Simulation summary

PET-OMat-S (machine-learned potential) predicts that Au2In in P63/mmc (at 10 GPa) has a mean atomic volume of 18.1 Å^3/atom.

GGA-PBE gives monoclinic SnSi3CGe3 in #8 (+0.75% uniaxial deformation along [010]) a mean atomic volume of 20.3 Å^3/atom.

GGA-PBE gives tetragonal ordered MgS0.5Se0.5 in #123 (+0.75% uniaxial deformation along [110]) a mean atomic volume of 20.0 Å^3/atom.

PET-OMat-S (machine-learned potential) predicts that rhombohedral In2Ga5P7 in #160 (ε_biax = -0.75% in the (0001) plane) has a mean atomic volume of 22.2 Å^3/atom.